First-principles data

compound	space group	system	method	remark	E_surf [J m⁻²]
Al₂CO	I-42d, no. 122	(1 1 0) surface, film 4.7 angstroms in thickness	LAK	doubtful: it includes the strain energy of another functional's geometry	2.1
Mg2Ge	P-62m	(10-10) surface, 6.2 Å film	rVV10	doubtful: it includes the strain energy of another functional's geometry	0.9
Ag₂Sr₂Ge	C2/c, no. 15	(0 1 0) surface, film 11.9 angstroms in thickness	HSE06	doubtful: it includes the strain energy of another functional's geometry	0.7
BaY4In5	P4/mmm	(110) surface, 8.0 Å film	PBEsol	-	0.9
HfMnSb₂	P-3m1, no. 164	(10-10) surface, film 13.7 angstroms in thickness	r2SCAN	doubtful: it includes the strain energy of another functional's geometry	0.9
TaHfB₄	P6/mmm, no. 191	(11-20) surface, film 4.7 angstroms in thickness	SevenNet-l3i5 (machine-learned potential)	-	2.4
YZnSbO	P4/nmm	(100) surface, 8.1 Å film	PBEsol	-	0.8
W₃Ta₄	Cm, no. 8	(0 1 0) surface, film 4.8 angstroms in thickness	EAM (force field)	-	2.6
CoNi2Cu5	R3m	(11-20) surface, 5.0 Å film	EAM (force field)	-	1.9
AuBaGe₂	Cmcm, no. 63	(1 0 0) surface, film 11.8 angstroms in thickness	PET-MAD-S 1.6 (machine-learned potential)	-	0.8
Au₂TlKTe₂	P-3m1, no. 164	(11-20) surface, film 9.3 angstroms in thickness	PBEsol	-	0.3
CoPt5	Cmmm	(010) surface, 5.8 Å film	MACE-MPA-0 (machine-learned potential)	-	1.8
CuYOSe	P4/nmm, no. 129	(1 0 0) surface, film 5.8 angstroms in thickness	HSE06	-	1.0
YLaO₂Te	I4mm, no. 107	(1 0 0) surface, film 6.0 angstroms in thickness	PBEsol	-	1.2
InGa3P3As	R3m	(11-20) surface, 5.9 Å film	SevenNet-l3i5 (machine-learned potential)	-	0.6
Ni₃TlO₆	C2/m, no. 12	(1 0 0) surface, film 9.4 angstroms in thickness	HSE06	doubtful: it includes the strain energy of another functional's geometry	0.1
Zr2S	P-3m1	(11-20) surface, 3.5 Å film	HSE06	doubtful: it includes the strain energy of another functional's geometry	1.7
SnPbSSe	Cm, no. 8	(0 1 0) surface, film 18.8 angstroms in thickness	vdW-DF2	doubtful: it includes the strain energy of another functional's geometry	0.4
HfGeO₄	Cmmm, no. 65	(0 1 0) surface, film 9.9 angstroms in thickness	r2SCAN	-	1.5
ZnMg₂O₃	Ama2, no. 40	(0 1 0) surface, film 11.9 angstroms in thickness	r2SCAN	-	0.9
TaVC₂	C2/m, no. 12	(1 0 0) surface, film 6.5 angstroms in thickness	vdW-DF	doubtful: it includes the strain energy of another functional's geometry	1.4
BiBaK	P6₃/mmc, no. 194	(10-10) surface, film 10.5 angstroms in thickness	PET-MAD-S 1.6 (machine-learned potential)	-	0.8
ZnNi₂Sc	P4/mmm, no. 123	(1 1 0) surface, film 4.4 angstroms in thickness	MACE-MPA-0 (machine-learned potential)	-	1.1
FeTlS₂	C2/m, no. 12	(1 0 0) surface, film 5.0 angstroms in thickness	MACE-MPA-0 (machine-learned potential)	-	0.1
Au3In4Sn2	I-4m2	(100) surface, 7.0 Å film	vdW-DF	doubtful: it includes the strain energy of another functional's geometry	0.5
GaRh₂Mn	Fm-3m, no. 225	(1 1 0) surface, film 10.6 angstroms in thickness	PET-OMat-S (machine-learned potential)	-	1.8
AlZnV₄C₂	P-6m2, no. 187	(11-20) surface, film 7.2 angstroms in thickness	LDA	doubtful: it includes the strain energy of another functional's geometry	3.4
SnGeTe₃	Ima2, no. 46	(0 1 0) surface, film 18.9 angstroms in thickness	HSE12	doubtful: it includes the strain energy of another functional's geometry	0.1
Zn₂AgPd₈	C2/m, no. 12	(1 0 0) surface, film 6.5 angstroms in thickness	optPBE-vdW	doubtful: it includes the strain energy of another functional's geometry	1.5
CaO₂	Pna2₁, no. 33	(1 0 0) surface, film 7.0 angstroms in thickness	MACE-MPA-0 (machine-learned potential)	-	1.3
Co₂Fe₇	P-3m1, no. 164	(10-10) surface, film 10.3 angstroms in thickness	r2SCAN	-	2.8
Mg3Ni2In2	R-3m	(10-11) surface, 11.5 Å film	rev-vdW-DF2	doubtful: it includes the strain energy of another functional's geometry	1.0